Calculated properties

At the RPBE level, an atomically thin sheet of ordered Hf₀.₆Zr₀.₄S₂ (+1% uniaxial strain along the shortest lattice vector) shows a hole mass (harmonic mean over directions) of 0.266 m_e.
According to GFN1-xTB (tight binding), GeSi5 (space group Pmma) has a hole mass (harmonic mean over directions) of 0.273 m_e.
According to optB88-vdW, scandium gallium oxide (ScGaO₃) (space group No. 12) (remark: doubtful) has a hole mass (harmonic mean over directions) of 2.048 m_e.
According to GGA-PBE, ordered AlTa₀.₅Nb₀.₅O₄ (space group No. 30) has a hole mass (harmonic mean over directions) of 1.464 m_e.